Calculated properties

Compound & Space group & System & Method & Remark & Vacuum work function [eV] \\
\hline
Mn2Bi3 & - & (0001) film, about 9 Å thick & AM05 & - & 3.47 \\
monoclinic Ag$_{2}$Pd$_{3}$Sn & C2/m, no. 12 & (0 1 0) facet, 8.3 Å thick film & GGA-PBEsol & - & 4.68 \\
orthorhombic CoCrAs$_{2}$ & Pmn2$_{1}$, no. 31 & (1 0 0) facet, 5.2 Å thick film & r²SCAN & - & 4.52 \\
In8S11Br & - & sheet & GGA-PBEsol & doubtful & 4.30 \\
CaSc$_{4}$Pd$_{5}$ & - & (110) film, roughly 9 angstroms thick, using the ordered phase's crystallographic axes, outermost calcium atoms replaced by strontium & HSE06 & - & 3.22 \\
tetragonal ZrNbSb & I4/mmm, no. 139 & (0 0 1) facet, 14.9 Å thick film & r²SCAN & - & 3.31 \\
HfCo$_{6}$Zn$_{5}$ & - & (010) film, around 12 Å thick, {110} surface in the parent cubic setting & N12 & - & 4.31 \\
rhombohedral Co$_{2}$ZnSn$_{4}$ & R$\bar{3}$m, no. 166 & (10$\bar{1}$1) facet, 7.2 Å thick film & BLYP & - & 3.87 \\